Simulation summary

Within r2SCAN, Ba2NiO3F (P4/nmm) is found to have a magnetic moment per atom of 0.14 Bohr magnetons per atom.